Calculated properties

Formula & System & Functional & Remark & Result \\
\hline
RuOF(a) → RuO(a) + F(a) on the Ru(0001) surface with a preadsorbed nitrogen density of 5.9 atoms/nm² & 1.02 nm² cell & harmonic transition-state theory on r2SCAN+rVV10//rev-vdW-DF2 & the same calculation in rev-vdW-DF2 missed its lab check on clean surfaces' barriers; the barrier may be too high, as the path starts above the reactants' lowest state & log10 of the forward rate constant in s⁻¹ (200 °C) -0.2; log10 of the forward rate constant in s⁻¹ (300 °C) 1.9; log10 of the forward rate constant in s⁻¹ (400 °C) 3.4; log10 of the backward rate constant in s⁻¹ (300 °C, per site at unit coverages) 1.7 \\
reaction H2* → 2 H* on Mo(110) precovered with 2.3 PhEt per nm² & 1.75 nm² cell, PhEt: ethylbenzene & harmonic transition-state theory on optB88-vdW//rev-vdW-DF2 & the same calculation in rev-vdW-DF2 missed its lab check on clean surfaces' barriers; it may split as it lands & log10 of the forward rate constant in s⁻¹ (200 °C) 12.5; log10 of the forward rate constant in s⁻¹ (300 °C) 12.6; log10 of the forward rate constant in s⁻¹ (400 °C) 12.7 \\